First-principles data

first transition state in the aqueous cleavage of the Si-O bond of Si(OH)3-OH by water, 6 further explicit waters, in pure water, associative path; at this point: Si-O forms and H transfer by B3LYP-D4/C-PCM => Si-O distance (bond to the leaving group) 1.737 Å, magnitude of the imaginary frequency 411 cm-1, Si-O distance (forming bond) 1.858 Å, angle between the forming bond and the bond to the leaving group 175 degrees
the first transition state in the aqueous cleavage of the Si-O bond of SiF-O at a corner of the prism Si6O9, on the edge between its two triangles, whose other corners bear H (a cluster model of SiO2) by HF2⁻, 3 further explicit waters, etchant at 1 mol/L, associative path; at this point: Si-F forms by B3LYP-D4/C-PCM => Si-O distance (bond to the leaving group) 1.629 Å, magnitude of the imaginary frequency 131 cm-1, Si-F distance (forming bond) 2.299 Å, angle between the forming bond and the bond to the leaving group 81 degrees
TS4 for the aqueous cleavage of the Si-O bond in the SiF3-OSi(OH)3 cluster model of SiO2 by F⁻, 6 further explicit waters, etchant at 1 mol/L, associative path; at this point: H transfer by B3LYP-D4/C-PCM => Si-O distance (bond to the leaving group) 1.854 Å, magnitude of the imaginary frequency 547 cm-1
third intermediate in the aqueous cleavage of the Si-O bond of Si(OH)F2-OSiH3 (a cluster model of SiO2) by acid hydrolysis with H3O⁺, 2 further explicit waters, etchant at 1 mol/L, associative path; at this point: adduct by B3LYP-D4/C-PCM => Si-O distance (bond to the leaving group) 1.902 Å
fourth transition state in the aqueous cleavage of the Si-O bond of Si(OSiH3)3-OH (a cluster model of SiO2) by water (helped by H2PO4⁻), 3 further explicit waters, etchant at 1 mol/L, associative path; at this point: Si-O breaks by B3LYP-D4/C-PCM => Si-O distance (bond to the leaving group) 2.341 Å, magnitude of the imaginary frequency 101 cm-1
second transition state in the aqueous cleavage of the Si-O bond of SiF3-OTi(OH)3 (a cluster model of a silicate of Ti) by water, 3 further explicit waters, in pure water, associative path; at this point: H transfer by B3LYP-D4/C-PCM => Si-O distance (bond to the leaving group) 1.761 Å, magnitude of the imaginary frequency 578 cm-1
the third transition state in the aqueous cleavage of the Si-O bond of Si(OSiH3)2(OH)-OH (a cluster model of SiO2) by HF2⁻ with NH4⁺, 3 further explicit waters, etchant at 1 mol/L, its parts already together, associative path; at this point: Si-O breaks by B3LYP-D4/C-PCM => Si-O distance (bond to the leaving group) 2.241 Å, magnitude of the imaginary frequency 119 cm-1
first transition state for hydrolysis of the Si-O bond of the SiO2 cluster model Si(OH)2F-OSi(OH)3 in aqueous solution, 1 further explicit water, in pure water, associative path; at this point: Si-O forms by B3LYP-D4/C-PCM => Si-O distance (bond to the leaving group) 1.626 Å, magnitude of the imaginary frequency 160 cm-1, Si-O distance (forming bond) 2.310 Å, angle between the forming bond and the bond to the leaving group 85 degrees